When Mg4Sc6HfZr (I4/mmm) (+1% biaxial strain in the (001) plane) is calculated with HLE17, the electronic DOS in a window of about ±0.4 eV centered on the Fermi energy is 1.268 states/eV per atom.
We ran DFT (r2SCAN) on tetragonal ordered Hf₀.₅Ti₂.₅Fe₂Cu (I4/mmm) and found that its electronic DOS in a window of about ±0.4 eV centered on the Fermi energy is 0.675 states/eV per atom.
We ran optPBE-vdW on trigonal SrCoPdO₆ (P3̄1m) (remark: doubtful: a missing or small moment may come from starting with too little spin, or none) and found that its electronic DOS in a window of about ±0.4 eV centered on the Fermi energy is 0.698 states/eV per atom and its spin polarisation near the Fermi level is -20.16 %.
When La3Fe2N6 (I4/mmm) (on the lattice of La3V2N6) is calculated with SOGGA, the electronic DOS in a window of about ±0.4 eV centered on the Fermi energy is 0.516 states/eV per atom, the spin polarisation near the Fermi level is -28.83 % and the largest on-site spin moment is 1.987 Bohr magnetons.